{"formula": "CoSi2", "sg": "Fm-3m", "case": "Mn on Si's site", "xc": "RPBE", "remark": "it's magnetic in only some functionals", "Mn defect site moment along the supercell's total magnetic moment [μ_B]": 2.24}
{"formula": "Au", "sg": "Fm3̄m", "case": "manganese substitutional (Mn_{Au})", "xc": "GGA-PBEsol", "Mn defect site moment along the supercell's total magnetic moment [μ_B]": 4.03}
{"formula": "TiSi₂ (titanium silicide)", "sg": "Fddd", "case": "manganese dopant on a titanium site (Mn_{Ti}), a < b < c", "xc": "RPBE", "remark": "it's magnetic in only some functionals", "Mn defect site moment along the supercell's total magnetic moment [μ_B]": 0.00}
{"formula": "Cu", "sg": "Fm3̄m", "case": "manganese substitutional (Mn_{Cu})", "xc": "GGA-PBEsol", "Mn defect site moment along the supercell's total magnetic moment [μ_B]": 3.46}
{"formula": "NiSi", "sg": "Pnma", "case": "Mn on Ni's site", "xc": "RPBE", "Mn defect site moment along the supercell's total magnetic moment [μ_B]": 1.10}